Simulation summary

1. CGeTi2 MAX phase (space group P6_3/mmc, #194), +1.5% biaxial strain in the (10-10) plane, other dimensions held: PBEsol room-temperature resistivity 18.2 μΩ cm [experiment: unstrained CGeTi2 (211 MAX phase, P63/mmc): resistivity = 30 μΩ cm (300 K)]
2. S6SnZr2 (space group P-3m1, #164): mBEEF (remark: doubtful: it includes the strain energy of another functional's geometry) E_form -1.29 eV atom⁻¹
3. Al3InNSb3 (space group R3m, #160): PET-OMat-S (machine-learned potential) mean atomic volume 25.2 A^3/atom
4. Ba2Pb2SbSe2Br (space group I4/mmm): HSE06 (remark: doubtful: the cell and its end members may not have kept one structure) ΔH_mix relative to Ba4SbSe2Br (I4/mmm) and Pb4SbSe2Br (I4/mmm) 11.55 meV/atom
5. PbZnHg2S4 (space group I-42m): r2SCAN mass density 6.391 g/cm³, mean nearest-neighbour distance 2.460 angstrom, lattice parameter a 6.118 angstrom, unit cell dimension c 11.13 angstrom, average nearest-neighbor distance around Hg (CN = 4) 2.580 angstrom, average nearest-neighbor distance around Zn (CN = 4) 2.336 angstrom
6. SrBO3 (space group P1), on the lattice of BaBO3: PBEsol (remark: without LO-TO splitting) highest optical phonon frequency at Γ 1387 cm^-1
7. CdHfN2 (space group R-3m, #166), +1.6% biaxial strain in the (0001) plane: SCAN+rVV10 mean atomic volume 12.7 A^3/atom
8. PTa (space group Cmcm, #63): OFR2 mean atomic volume 15.4 A^3/atom